According to HSE06, Fe on the Zn site in zinc telluride (net spin moment: 4 μB for charge 0, 3 μB for charge -1) (remark: such barriers missed their lab check, and real ones can be far lower) has a classical capture barrier from the configuration-coordinate curves (electron capture at charge 0) of 0.15 eV and a Marcus capture barrier (electron capture at charge 0) of 0.14 eV.
According to r²SCAN, an In atom (with a share of the trapped electrons; neighbours O at 2.14, 2.25, 2.35, 2.54 and 2.54 Å; nearest metal Ga at 2.70 Å; 3.58 Å from the defect) at interstitial H (charge -1; as a hydroxyl; nearest metals Zn at 2.5 Å, Zn at 2.5 Å, Ga at 2.6 Å, Ga at 2.6 Å and Ga at 2.9 Å) in amorphous In-Ga-Zn oxide (In:Ga:Zn = 1:2:1) (remark: not checked against measurements; a learned potential made the glass; metals trap two of the electrons, and in HSE06 such forms are almost never as stable as charge +1; includes a lasting rearrangement of the glass; without the cell's charged background, about 0.2 eV higher per unit of positive charge; with the core hole its sign may differ) has an initial-state In 1s binding-energy shift (relative to its element's mean in the defect-free film) of 0.39 eV and an initial-state In 1s binding-energy shift (relative to the same atom without the defect) of 0.30 eV.
According to ωB97X-D3(BJ), gaseous Hf(NMe2)3(NSi2H6)⁺ (doublet, rearranged, cation of: tris(dimethylamido)(disilylamido)hafnium) has a shortest Hf-N distance of 2.002 Å.
According to r2SCAN+rVV10, the etch step COF2(g) → COF (on 1 As) + F (on 1 In) (COF2 breaking its C-F bond) on clean In0.5Ga0.5As(110) (1.46 nm² surface cell) (remark: the alloy is an ordered stand-in; the saddle covers only a later part of the step; so low a frequency is only rough) has a lower bound on the transition state's imaginary frequency of 179 cm-1.
According to optB86b-vdW, a 4-layer stack of GaSe in AbbA BccB CaaC AccA stacking (sites lettered from the bottom, anions in capitals) (remark: not checked against measurements) has a lattice constant (fixed at the lone layer's) of 3.773 Å, an electrostatic potential step (vacuum above minus below) of -47.2 mV and an out-of-plane 2D polarization (positive upward) of -0.418 pC/m.
According to HSE06, a complex of P on the Si site and B on the C site in 4H-silicon carbide (4H polytype, charge +1, spin 1/2, on the quasi-cubic site of C and the quasi-cubic site of Si, about C1 symmetry, nucleus: Si with 3 C at 1.87 to 1.90 Å and 1 B at 2.02 Å, 2.02 Å from the atom with the most spin) has a net spin on the atom (in its Voronoi cell) of 0.074 electrons, a net s spin on the atom (in its PAW sphere) of 0.001 electrons, a net p spin on the atom (in its PAW sphere) of 0.042 electrons and a net d spin on the atom (in its PAW sphere) of 0.013 electrons.
At the optB86b-vdW level, In2Te3 bilayer of the α-In2Se3 type, fourfold side down over fourfold side up, going from AcBbA BcCaB to AcBbA CaAbC stacking by sliding (stacking listed bottom to top, anions in uppercase) (remark: not checked against measurements; a layer's own planes slip at some shifts, so it may keep its form only by symmetry) shows a lattice constant (fixed at the lone layer's) of 4.336 Å, a change in the electrostatic potential step (vacuum above minus below) of 86.5 mV and a switchable 2D polarization (half the magnitude of the change in the vertical dipole per area) of 0.383 pC/m.
At the HSE06 ΔSCF on r2SCAN+rVV10 geometries level, an N atom (bonded to 2 C and Ta; accepting an H bond from O; one of 3 alike) of intact adsorbed Ta(NtBu)(NMe2)3 on hydroxylated α-Al2O3(0001), with 15.3 bridging OH per nm² (coverage 0.73 per nm²) (remark: its lab check passed, but had no case like this) shows a core-level N 1s binding energy (from the vacuum level of the adsorbate-free surface, calibrated to one measured line) of 402.35 eV.
At the r²SCAN level, InSb (F-43m) with Sn on 6.25% of the In sites (9.0×10²⁰ cm⁻³) (periodic array of neutral dopants, at the undoped r2SCAN+rVV10 lattice, no spin-orbit coupling) (remark: not checked against measurements) shows a number of free electrons per dopant of 1.
According to r²SCAN, a hydroxyl's O at two interstitial H from a split H2 (charge 0) in amorphous In-Zn oxide (In:Zn = 2:1) (remark: such values missed their lab check; a learned potential made the glass) has a size of the quadrupole coupling C_Q of ¹⁷O (mean over 4 sites) of 4.22 MHz, a size of the quadrupole coupling C_Q of ¹⁷O (lowest of 4 sites) of 2.58 MHz, a size of the quadrupole coupling C_Q of ¹⁷O (highest of 4 sites) of 5.22 MHz and a scatter (1σ) of the size of the quadrupole coupling C_Q of ¹⁷O (over 4 sites) of 1.19 MHz.
At the PBE0-D3(BJ)//ωB97X-D3(BJ) level, the reactant complex of the gas-phase abstraction Co(tmeda)Cl2 + OH → Co(CH3N(CH2)CH2CH2N(CH3)CH3)Cl2 + H2O (triplet; tmeda: tetramethylethylenediamine) (remark: not checked against measurements; spin-contaminated) shows an enthalpy at 298 K relative to the separated reactants of -120.5 kJ/mol.
According to r²SCAN, cubic rocksalt (B1) GaN with beryllium and germanium substituting 8.33% and 8.33% of the cations, respectively (0 GPa, Ga40Be4Ge4N48 quasirandom supercell, single configuration) (remark: not checked against measurements) has a lattice constant a of 4.210 Å.
At the r2SCAN on r2SCAN+rVV10 geometries level, a surface As atom (bonded to 3 In, and to Si of the adsorbate; 0.3 Å below the adsorbate-free surface's top heavy atom) beside the adsorbed product of the step SiMe3(NMe2) → SiMe3* + NMe2* on bare InAs(110) (coverage 0.64 per nm²) (remark: the product may have lower forms) shows a Bader charge of As (ground state) of -1.01 e and a Bader charge of As (with the core hole, counting its charge) of -0.98 e.
At the harmonic transition-state theory on optB88-vdW//rev-vdW-DF2 level, the reaction Ir(C2H4)2(Cp)* + H* → Ir(C2H4)2* + CpH* on Ir(211) precovered with 5.5 H per nm² (surface cell area 1.82 nm²) (remark: the same calculation in rev-vdW-DF2 missed its lab check on clean surfaces' barriers; an adsorbate's ring lies on the surface, and has nearly left its metal; an earlier saddle may be higher; may be too fast, as any rise to the separated fragments isn't counted) shows a log10 of the forward rate constant in s⁻¹ (200 °C, per site at unit coverages) of 6.1, a log10 of the forward rate constant in s⁻¹ (300 °C, per site at unit coverages) of 7.3 and a log10 of the forward rate constant in s⁻¹ (400 °C, per site at unit coverages) of 8.2.
At the r²SCAN level, W substituting for Ir at the Σ3 (112)[1-10] symmetric tilt grain boundary in IrAl with the CsCl structure (solute coverage of one atom per 0.88 nm²) (remark: not checked against measurements) shows a free-surface segregation energy from a substitutional site in bulk IrAl (negative if bound) (solute at its most stable site on either fracture surface) of 0.30 eV.
At the HISS level, a Si dangling bond (backed by three Si, a centre of the Pb family) with added OH near the interface of SiO2/Si(001) (model 3) (depth in Si = 0.9 Å, relative to interface 1) (remark: one site in one model; one charge is only metastable; a lower structure may be missing; the passivant also bonds to other atoms; includes a wider rearrangement of the stack; its rebonding leaves an atom further out short of a bond; its depth differs with its charge; the same calculation in HSE06 missed its lab check) shows a transition level above valence band of Si (+2/0) of -0.66 eV and a transition level above valence band of Si (+1/0) of -1.25 eV.
At the TASK on r2SCAN+rVV10 geometries level, a PbZr0.5Ti0.5O3(001) thin-film capacitor (polar tetragonal P4mm phase) with Ir-terminated IrAl(001) electrodes at zero bias (short circuit) (17 cation planes thick, ending in (Zr,Ti)O2, ordered alloy, CsCl-type IrAl strained to fit the film, abrupt single-domain model) (remark: the same calculation in r2SCAN+rVV10 missed its lab check; the electrode is strained by up to 5.7%; sensitive to the k-mesh; carriers spilled into the film in r2SCAN+rVV10, so barriers and fields reflect a pinned band edge, not the interface; includes any change in the interface's bonding) shows a change in the electron barrier on polarization switching (pointing away from the electrode minus toward it) of 1.58 eV.
According to r2SCAN+rVV10, a top Hf atom (originally bonded to 6 F) carrying 4 acac (the surface has 4 F fewer) on HfF4(-111) (1.78 nm² cell) (remark: a state may be metastable; crowded by its periodic images) has a Bader charge of the Hf atom of 2.87 e, a total Bader charge of the ligands of -2.42 e, an outward displacement of the Hf atom of 0.24 Å, a length of the Hf atom's shortest bond to the surface of 2.12 Å and a number of the Hf atom's remaining bonds to the surface of 3.
At the HSE06-D3(BJ)//r2SCAN+rVV10 level, the etch step (*Ge)2(*GeH)Si(OH) + HF(g) + HF(g) → (*Ge)2SiF(OH) + *GeH2 + HF(g) (HF breaking the Si-Ge dimer bond, with a second HF as the proton's relay) on Si0.5Ge0.5(100) with Si–OH and Ge–H on every dimer, alternating between the two sides of the row (at the Si atom initially bonded to one O (1.66 Å) and three Ge (2.39, 2.39, 2.46 Å), 2.46 Å bond cleaved, 1.22 nm² surface cell) (remark: its k-points omit Γ, so the gap may be too wide; one random arrangement of the alloy) shows a calculated gap of the thin slab with its surface states (before the step) of 1.89 eV, a highest occupied level of the slab (before the step, relative to vacuum) of -4.98 eV, a lowest unoccupied level of the slab (before the step, relative to vacuum) of -3.10 eV, a calculated gap of the thin slab with its surface states (after the step, with any gaseous product gone) of 1.93 eV, a highest occupied level of the slab (after the step, with any gaseous product gone, relative to vacuum) of -5.01 eV and a lowest unoccupied level of the slab (after the step, with any gaseous product gone, relative to vacuum) of -3.08 eV.
According to r2SCAN on r2SCAN+rVV10 geometries, γ-InSe:N (R3m) with 6.25% of Se replaced by N (1.1 × 10^21 cm^-3) (bulk layered crystal, neutral dopants (q = 0) in a periodic array, site coordinated by 3 In in the higher-z half of its layer, cell vectors fixed at the undoped r2SCAN+rVV10 lattice, site symmetry 3m, no spin-orbit interaction) (remark: not checked against measurements; another form is close in energy, and other methods may prefer it; its carriers are neither clearly free nor bound; the valence band edge is ill-defined) has a shift on doping of the lowest level into which the valence band edge splits (minority spin) of -0.684 eV, a spectral weight of the lowest level into which the valence band edge splits (minority spin) of 27 %, a shift on doping of the second-lowest level into which the valence band edge splits (minority spin) of 0.353 eV and a spectral weight of the second-lowest level into which the valence band edge splits (minority spin) of 64 %.
According to r2SCAN+rVV10 on rescaled rev-vdW-DF2 geometries, a single indium solute atom on a substitutional site 0.3 Å below the (10-11) surface of ruthenium (remark: the same calculation in rev-vdW-DF2 missed its lab check on pure metals) has a substitution energy (In taken from gaseous InH3 minus 3/2 H2, Ru returned to solid Ru) of -3.34 eV and a segregation energy (from the like site 4.4 Å deep, negative if this site is favored) of -2.23 eV.
At the level of a mean-field microkinetic model on rev-vdW-DF2 (worse than guessing on published processes), thermal atomic layer deposition of TiSi2 from TiF4 and then SiH3N(CH3)2 on the silicon-terminated C54-TiSi2(111) surface (doses: 10 Pa for 2 s then 100 Pa for 10 s, with 5 s purges) (remark: this model missed its lab check; some by-products' volatility is assumed; saturation is unsure, as dense layers rebuild the surface; no growth of TiSi2, with solid SiC favoured; that may be false, as this functional puts deposition too far uphill) shows a net Si growth per cycle (400 °C) of 0.018 atoms/nm² and a net Ti growth per cycle (400 °C) of 0.0090 atoms/nm².
According to DD-PBE0 on HSE06 geometries, Mo on the Sn site in rutile tin dioxide (charge +1, spin 1/2, about D2h symmetry, nucleus: O with 3 Sn at 2.06 Å, 3.61 Å from the atom with the most spin, mean of 4 alike) has an isotropic ¹⁷O hyperfine coupling a of -0.90 MHz, an axial ¹⁷O hyperfine coupling b (A∥ = a + 2b) of 0.22 MHz, a quadrupole coupling eQVzz/h of ¹⁷O of 6.68 MHz and a net spin on the atom (in its Voronoi cell) of 0.001 electrons.
According to r2SCAN+rVV10 on r2SCAN geometries, the recoil ejection of Cl from the surface of initially bare Al(111), then modified (added Cl: 7.3 per nm²) (kick along the outward normal to the Cl atom, which has 1 Cl-Al bond to the surface and is outermost, 0.83 nm² cell at 0 K) (remark: the same calculation in r2SCAN missed its lab check on differences between elements' cohesive energies; may be of another electronic state than r2SCAN's) has a frozen-atom removal energy (to take neutral Cl far away with every atom frozen) of 5.39 eV.
At the r2SCAN+rVV10 level, the band of the Si-H stretch of SiH bonded to Ge and two Si (one mode per cell) at the reacting site after the step Ge2H6(g) → Ge2H5* + H* (at the two atoms of one dimer (bare Si and bare Ge)) on otherwise H-covered Si(001)-2×1 (2.4 nm² cell) (remark: the product may have lower forms) shows a mean length of the stretching bonds of 1.492 Å and a Cartesian force constant between the bond's two atoms (along the bond) of 16.1 eV/Å².
According to HSE06, a complex of Ta on the Hf site and Sc on the Hf site in ordered Hf0.5Zr0.5O2 (space group Pc) (polar orthorhombic phase, Hf and Zr in alternate (001) planes, charge +1, spin 1/2, about C1 symmetry, nucleus: Sc with 7 O at 2.11 to 2.42 Å, part of the defect, 2.16 Å from the atom with the most spin) (remark: not checked against measurements) has a quadrupole coupling eQVzz/h of ⁴⁵Sc of -12.9 MHz and a field-gradient asymmetry η of 0.74.
At the r2SCAN on HSE06 geometries level, a complex of Si on the Hf site and Sc on the Hf site in polar orthorhombic hafnia (space group Pca2_1) (charge 0, spin 1/2, about C1 symmetry, nucleus: O with 1 Si at 1.86 Å and 2 Hf at 2.09 to 2.21 Å, 2.28 Å from the atom with the most spin) (remark: a lower, rearranged state exists; the electron may be partly the host's own) shows a quadrupole coupling eQVzz/h of ¹⁷O of -2.85 MHz and a net spin on the atom (in its Voronoi cell) of 0.201 electrons.
According to LAK on r2SCAN geometries, an O atom (bonded to 3 In and 1 Ga; 2.68 Å from the defect) at interstitial H (charge -1; as H on metal; nearest metals Ga at 1.5 Å, In at 2.2 Å, Ga at 2.7 Å, Ga at 3.1 Å and Ga at 3.2 Å) in amorphous In-Ga oxide (In:Ga = 1:5) (remark: such values missed their lab check; a learned potential made the glass; usually not the lowest form at this charge) has a quadrupole coupling C_Q of ¹⁷O of 2.86 MHz.
According to optB88-vdW//rev-vdW-DF2, the reaction RhCl(PF3)2* + Al* → Rh(PF3)2* + AlCl* on Rh(211) (remark: the same calculation in rev-vdW-DF2 missed its lab check; a bond is so stretched that an adsorbate may be little more than its pieces; the barrier may be far too high, as the path may not begin at the reactant's lowest pose; the path may not begin at the reactant's pose; further bonds break past the saddle) has an activation barrier from the separately adsorbed reactants of 0.70 eV.
At the rev-vdW-DF2 level, the band of the Si-O stretch of OH bonded to Si (the higher in wavenumber of 2 such; 2 modes per cell) at the reacting site before the step O-H* + O-Hf(C5H5)(NMe2)2* → (O)2Hf(C5H5)(NMe2)* + HNMe2 (earlier: HfCp(NMe2)3 binds at O-H and loses NMe2 as HNMe2) on amorphous SiO2 with 4.1 OH/nm² (cell area 1.5 nm²) (remark: not checked against measurements; one small patch, and a learned potential made the glass) shows an infrared intensity (per cell, field normal to the surface) of 300 km/mol.
At the r2SCAN-D4//ωB97X-D3(BJ) level, the gas-phase protolysis Ti(NH2)2I2 + NH3 → Ti(NH2)3I + HI (remark: the same calculation in ωB97M-V missed its lab check on activation energies; the saddle lies below the separated products) shows an activation enthalpy at 298 K (from separated reactants, singlet path) of 36.3 kJ/mol.
At the GGA-PBEsol level, an isolated Pd adatom on clean β-Si3N4(0001) (remark: the same calculation in r2SCAN+rVV10 missed its lab check on barriers; the surface is metastable, as it has a lower form) shows a hopping diffusion barrier in the easiest direction of 2.266 eV.